Crystal  Space group  Functional  Remark  Mixing enthalpy with respect to P63/mmc BaCoO3 and P63/mmc BaCuO3 [meV/atom]
Ba2CoCuO6  P-3m1  DFT-PBEsol  doubtful: the cell and its end members may not have kept one structure  3.279